With B2GP-PLYP-D3(BJ)//ωB97X-D3(BJ), we obtain for gaseous NbO(OMe)2 (name: dimethoxooxoniobium) (remark: not checked against measurements) a vertical IE of 7.24 eV, an adiabatic ionization energy of 6.96 eV, a vertical electron affinity of 0.67 eV, an adiabatic electron affinity (AEA) of 0.82 eV and a VDE (anion) of 0.87 eV. With rev-vdW-DF2, we obtain for Ru(cyclo[CCHCHCHCHCH]) adsorbed on Al-terminated RuAl(100) an adsorbate net charge from Bader charge analysis of -2.08 e, a Δφ on adsorption at 1.07 nm² per adsorbate of 0.18 eV and a top harmonic vibrational frequency of the adsorbed species of 3106 cm^-1. With r²SCAN+rVV10 + harmonic transition-state theory on rescaled rev-vdW-DF2 geometries and vibrations, we obtain for inward diffusion of O at the Al-terminated θ-CuAl2(001) surface (1.4 O atoms/nm², from its most stable site up to 2.15 Å deep to that 2.15 to 5 Å deep) (remark: not checked against measurements) a log₁₀ k (T = 200 °C, k in s⁻¹) of -0.5, a log₁₀ k (T = 300 °C, k in s⁻¹) of 1.9 and a log₁₀ k (T = 400 °C, k in s⁻¹) of 3.6. With PBEsol + Boltzmann transport with a constant mean free path, we obtain for AuInY (P-62m) (geometry optimized at the r²SCAN level) (remark: the same calculation in r2SCAN missed its lab check; so anisotropic that a polycrystal's value can lie far from the mean) an ordinary Hall coefficient for B ∥ a and ω_cτ ≪ 1 at 295 K (R_H < 0 for electrons) of 2.98 ×10⁻¹⁰ m³/C, an ordinary part of the weak-field Hall coefficient at 295 K for H//c (R_H < 0 if electron-like) of 43.1 ×10⁻¹⁰ m³/C and an ordinary R_H at 295 K (low-field limit, directional average, negative if electron-like) of 16.4 ×10⁻¹⁰ m³/C. Calculations on gas-phase negative ion formation via e⁻ + ReO3(NH2) → ReO2(NH2) + O⁻ with PBE0-D3(BJ)//ωB97X-D3(BJ) (remark: not checked against measurements) yield a thermochemical threshold E_th(0 K) of 4.47 eV. Calculations on the Na(Al) defect in w-AlN (lowest-energy configuration for each charge state) with DD-r²SCAN (remark: not checked against measurements) yield an E(-/0) - E_VBM of 1.92 eV, a pressure coefficient of ε(0/-1) − E_V of 0 meV/GPa and a d(E_C − E_T)/dp, 0/-1 level of 43 meV/GPa. With ωB97M-V//ωB97X-D3(BJ), we obtain for gaseous GeMe3(SiCl3) (name: trimethyl(trichlorosilyl)germane) a Si 3p weight in the excess-electron MO of the relaxed anion of 36 %, a Cl 3p weight in the excess-electron MO of the relaxed anion of 33 %, a Si 3s weight in the excess-electron MO of the relaxed anion of 20 % and a √⟨r²⟩ of the excess-electron orbital at the anion's equilibrium structure of 2.1 Å. With PBEsol + Boltzmann transport with a constant mean free path, we obtain for AuGeNa (Imm2) (r2SCAN-relaxed structure, a < b < c) (remark: not checked against measurements) a transverse ordinary magnetoresistance Δρ/ρ_0 (three-axis mean, B × mean free path = 100 T·nm) of 0.70 %, a transverse ordinary magnetoresistance Δρ/ρ_0 (three-axis mean, B × mean free path = 1000 T·nm) of 28 %, an ordinary (orbital) longitudinal magnetoresistance averaged over three axes at a field–mean-free-path product of 100 T nm of 0.41 % and an ordinary (orbital) longitudinal magnetoresistance averaged over three axes at a field–mean-free-path product of 1000 T nm of 15 %. Calculations on Mo(CO)6 adsorbed on a full inhibitor layer of hexafluoroacetylacetone (enol) (bound by Hhfac + OH* → C5HO2F6* + H2O; 2.7 per nm²), less one molecule per cell, on amorphous Al2O3 with 7.2 OH per nm² (1.11 nm² cell) with transition-state theory on optB88-vdW//r²SCAN+rVV10 (remark: not checked against measurements; one patch of a glass that a learned potential made; the slab has a lower form; with estimated vibrations) yield a molecular desorption activation energy from the local Arrhenius slope at 250 °C of 0.59 eV, a log10[k_des,mol (s⁻¹)] at 150 °C of 9.3, a log10[k_des,mol (s⁻¹)] at 250 °C of 10.7 and a log10[k_des,mol (s⁻¹)] at 350 °C of 11.6. With HSE06 hybrid DFT, we obtain for C on Si's site next to a vacancy of Si in diamond cubic Si (Fd-3m) (in its lowest form at each charge) (remark: the spin is unsure) a V_rel (q = 0) of -29.7 Å3, a lowest (most negative or least positive) strain derivative of the formation energy among defect orientations, (001) biaxial tension, q = 0 of 178 meV/%, a maximum dE_f/dε over defect orientations for biaxial tensile strain in the (001) plane, charge state 0 of 330 meV/%, a strain derivative of the defect formation energy for uniaxial stress along [110] (tensile strain positive), charge state 0, minimum over defect orientations of 24 meV/% and a strain derivative of the defect formation energy for uniaxial stress along [110] (tensile strain positive), charge state 0, maximum over defect orientations of 284 meV/%. With r²SCAN molecular dynamics, we obtain for the N recoil in N4Si3 (β-Si3N4 structure, on a threefold axis, bonded to 3 Si, 182-atom cell at 0 K, kicked along [-0.81 1 -0.19 -0.42], 18° from pointing at a bonded neighbour, on a line that passes 0.6 Å from the Si atom 1.6 Å ahead, one trajectory after a recoil of 32.6 eV) a PKA displacement magnitude Δr(t = 2.66 fs) of 0.54 Å, a PKA displacement magnitude Δr(t = 3.75 fs) of 0.71 Å, a PKA displacement magnitude Δr(t = 5.68 fs) of 0.88 Å, a PKA displacement magnitude Δr(t = 8.24 fs) of 0.99 Å, a PKA displacement magnitude Δr(t = 11.95 fs) of 1.20 Å and a PKA displacement magnitude Δr(t = 17.44 fs) of 1.53 Å. With HSE06 hybrid DFT, we obtain for an O vacancy in amorphous In-Zn oxide (In:Zn = 1:3) (remark: a learned potential made the glass; not checked against measurements) a standard deviation over sites of the lowest single-hop vacancy migration barrier, charge +2 of 0.38 eV. With PBEsol (partly with r²SCAN force constants) + T-matrix and Boltzmann transport, we obtain for the Zr(In) defect in zinc-blende InP (charge state +1, free-carrier scattering neglected, defect concentration 1 × 10²⁰ cm⁻³) (remark: the same calculation in r2SCAN missed its lab check on dopants that give free carriers; the defect's scattering is probably a little low) an avg. phonon-defect scattering rate (ΔIFC only, f = 0.5 THz) of 0.11 ns⁻¹, an avg. phonon-defect scattering rate (ΔIFC only, f = 1 THz) of 3.3 ns⁻¹, an avg. phonon-defect scattering rate (ΔIFC only, f = 1.5 THz) of 35 ns⁻¹, an avg. phonon-defect scattering rate (ΔIFC only, f = 2 THz) of 46 ns⁻¹ and an avg. phonon-defect scattering rate (ΔIFC only, f = 3 THz) of 2.1 ns⁻¹. Calculations on a surface Rh atom (bonded to 9 Rh, and to O and Ru of the adsorbate; 0.1 Å above the adsorbate-free surface's top heavy atom) beside reacted RuO4 (split into O3Ru (on Rh) and O (on Rh)) on bare Rh(111) (coverage 1.01 per nm²) with PBEsol ΔSCF on r²SCAN+rVV10 geometries (remark: its lab check passed, but had no case like this; other products may be lower) yield a binding energy of the Rh 3d5/2 photoemission line (zero at the Fermi level, calibrated using one measured line) of 307.19 eV and a rhodium 3d5/2 core-electron binding energy shift (ΔCEBE) from the same level in the substrate of -0.03 eV. With ωB97X-D3(BJ), we obtain for gaseous MoCl5(NCO)⁻ (doublet, anion of: pentachloro(isocyanato)molybdenum) a largest ∠Cl–Mo–N of 178 deg. Calculations on bis(acetylacetonato)dicarbonylruthenium adsorbed on a full inhibitor layer of (dimethylamino)trimethylsilane (bound by SiMe3(NMe2) + H* → SiC3H9* + C2H7N; 2.8 per nm²) on amorphous SiO2 film surface with an areal OH density of 4.1/nm² (slab cell with a surface area of 1.45 nm²) with HSE06-D3(BJ)//r²SCAN+rVV10 (remark: not checked against measurements; one patch of a glass that a learned potential made; the slab has a lower form) yield an energy change on adsorption of the intact molecule (negative if bound) of -0.90 eV. Calculations on an O atom (bonded to 3 In at 2.07 to 2.12 Å) in amorphous In-Ga-Zn oxide (In:Ga:Zn = 2:2:1) (defect-free, quenched sample 2) with r²SCAN with semicore states (remark: such values missed their lab check; a learned potential made the glass) yield a nuclear quadrupole coupling constant C_Q of ¹⁷O of 2.72 MHz. Calculations on a Cl atom (bonded to Ti of the surface) of the adsorbed product of the step MoO2Cl2 → MoO2Cl* + Cl* on bare TiN(100) (coverage 0.86 per nm²) with RPBE ΔSCF on r²SCAN+rVV10 geometries (remark: not checked against measurements; the product may have lower forms) yield a Cl 2p3/2 binding energy shift relative to Cl bonded to Mo in gas-phase MoO2Cl2 (work function of the adsorbate-free surface added) of -5.77 eV. With HSE06 hybrid DFT, we obtain for the Sn(W) defect in 2H-Se2W a zero-phonon line (ZPL) for electron capture at q = 0 of 0.95 eV, a lattice reorganization energy λ (e⁻ capture, initial q = 0) of 0.06 eV, a photoluminescence peak energy for radiative recombination of a conduction-band electron with the defect in charge state 0 of 0.88 eV and a photoluminescence linewidth at 300 K for recombination of a conduction-band electron with the defect in charge state 0 of 0.13 eV. Calculations on perovskite CaTiO3 with 1 Ga for Ti and 1 Nb for Ti in 8 formula units (lowest arrangement found, stress-free, space group P1, pseudocubic axes a ≤ b ≤ c) with DFT (PBEsol) (remark: not checked against measurements; functionals disagree on how polar it is; includes local shifts around the defects) yield an average polar shift of Ti in the a direction of 0.022 Å, a mean polar off-centring of titanium along the b axis of 0.018 Å and an average Ti polar off-centering along c of 0.028 Å. With r²SCAN+rVV10, we obtain for a shorted capacitor of tetragonal (P4mm) PbTiO3 (001) between Rh-ended RhAl(001) electrodes (17 cation planes thick, ending in PbO, CsCl-type RhAl strained to fit the film, abrupt single-domain model, planes counted from the interface that the polarization points away from) (remark: not checked against measurements; the electrode is strained by up to 7.8%) a mean net Bader charge on the cations of cation layer 13 of 1.43 e, a mean net Bader charge on the cations of cation layer 14 of 2.29 e, a mean net Bader charge on the cations of cation layer 15 of 1.43 e, a mean net Bader charge on the cations of cation layer 16 of 2.29 e and a mean net Bader charge on the cations of cation layer 17 of 1.06 e. With B3LYP-D4/C-PCM with no outer waters, we obtain for the uncharged aqueous species [MoO2(C7H5O3)(OH)(H2O)] (distorted octahedral, singlet, ligand bound by 1 carboxyl O and 1 phenolic O, protonated at carboxyl O; ligand, in any protonation state: salicylate) an O–H bond length for the most positively charged H of 0.977 Å, a zero-point vibrational energy of 403.7 kJ/mol and a coordination number of Mo of 6. With harmonic transition-state theory on optB88-vdW//rev-vdW-DF2, we obtain for SiI(CH3)2* → Si(CH3)2* + I* on Cu(111) (remark: the same calculation in rev-vdW-DF2 missed its lab check on barriers; an adsorbate has partly split) a decadic logarithm of the forward rate coefficient in s⁻¹ at 200 °C of 12.8, a decadic logarithm of the forward rate coefficient in s⁻¹ at 300 °C of 12.8 and a decadic logarithm of the forward rate coefficient in s⁻¹ at 400 °C of 12.8. With RPBE, we obtain for C (Fd-3m) (under (111)[11-2] shear, all other stress components relaxed) a shear stress (true) at 33.2% applied shear strain of 85.4 GPa. Calculations on the CHCHCHC* fragmentation step giving CHCHC* + CH* on an Al3Sc(111) slab with an Al/Sc mixed termination with rev-vdW-DF2 (remark: not checked against measurements) yield a reaction energy E_rxn, non-interacting separate adsorbates of 0.61 eV. Calculations on the reaction Al* + 3 F* + 2 SiI4(g) → Al vacancy + AlFI2(g) + 2 SiFI3(g) at a top Al atom (originally bonded to 5 F) on amorphous AlF3 (1.39 nm² cell) with r²SCAN+rVV10 (remark: this method missed its lab check on which materials etch; one site of one small amorphous model) yield an overall reaction energy per atom removed of 3.89 eV. With RPBE on r²SCAN+rVV10 geometries, we obtain for a short-circuited TiB2(0001)/Al0.67Sc0.33N(0001)/TiB2(0001) capacitor with a wurtzite film and B-terminated electrodes (8 cation layers thick, ordered alloy with zigzag minority-cation chains, AlB2-type TiB2 strained to match the film, abrupt interfaces, single domain) (remark: the same calculation in r2SCAN+rVV10 missed its lab check; the electrode is strained by up to 6.8%; an electrode reconstructed; includes any change in the interface's bonding) a change in electron Schottky barrier height on polarization reversal (P away from minus toward the electrode) of -1.33 eV. With scalar-relativistic PBE0, we obtain for an isolated system of one neutral cobalt atom and one neutral selenium atom (lowest electronic state found, relative to the separated-atom limit) (remark: not checked against measurements) an interaction energy ΔE_int at 1.2 Å of 36.61 eV, an interaction energy ΔE_int at 1.3 Å of 22.07 eV, an interaction energy ΔE_int at 1.4 Å of 12.37 eV, an interaction energy ΔE_int at 1.5 Å of 6.170 eV, an interaction energy ΔE_int at 1.6 Å of 2.224 eV and an interaction energy ΔE_int at 1.8 Å of -1.703 eV. With r²SCAN + Boltzmann transport with a constant mean free path, we obtain for A15 Nb3Te (geometry optimized at the r²SCAN level) (remark: this method missed its lab check) an apparent Hall density at T = 295 K based on the magnitude of the average R_H of 2.13 ×10²² cm⁻³ and a carrier Hall mobility normalised to a mean free path of 1 nm at 295 K of 2.27 cm² V⁻¹ s⁻¹. Calculations on a single Li self-diffusion hop by the vacancy mechanism in Al3Li (Pm-3m) (jump vector (1, 0, 0) in fractional coordinates, jump length 4 Å) with RPBE + a wind-force scattering model (remark: the same calculation in r2SCAN missed its lab check; the calculated sign isn't robust) yield a wind effective valence times resistivity, K, with the current parallel to the atomic jump (negative sign for a wind force along the electron flow) of -14 μΩ-cm. Calculations on interstitial H near the interface of Si4O5N2 on Si(001) (0.9 Å into the Si from interface 2, bonded to 1 N at charge +1, bonded to 1 Si at charge -1) with TASK (remark: one site in one model; its depth differs with its charge; the same calculation in HSE06 missed its lab check) yield an ε(+1/-1) − E_VBM, Si of 0.67 eV. Calculations on a Cl atom (in Cl2HSi; bonded to Si; one of 2 alike) of reacted SiHCl3 (split into Cl2HSi (on Ni) and Cl (on Al and Ni)) on clean NiAl(110) (at a coverage of 1.08/nm²) with r²SCAN on r²SCAN+rVV10 geometries (remark: other products may be lower) yield a ground-state q_Bader(Cl) of -0.78 e, a QTAIM charge of Cl in the presence of the core hole, including the hole's charge of -0.09 e, a ΔN_Bader of the adsorbate (core-hole state minus ground state, overestimates charge transfer) of 0.63 and a peak-to-peak variation of the initial-state chlorine 2p3/2 shift among like atoms of 0.20 eV.